Calculated properties

We ran DFT-r2SCAN on Ni segregated at the fcc Rh Σ5 (310)[001] symmetric tilt GB (segregant areal density 1.09 nm^-2) (remark: this method missed its lab check) and found that its ΔE_seg of the lowest-energy segregation site vs. the most stable bulk Rh site (negative = favourable) is -0.16 eV.
When C atom migration along the coincidence-matched Rh(111)/TiN(111) heterointerface with N-terminated TiN (16:13 coincidence cell, rotation angle 13.9°, TiN strained by -0.4% and -0.4%) is calculated with DFT-r2SCAN (remark: this method missed its lab check; an idealized interface), the segregation energy, E_seg, with respect to the most stable bulk site in Rh (negative for attraction) is -0.13 eV.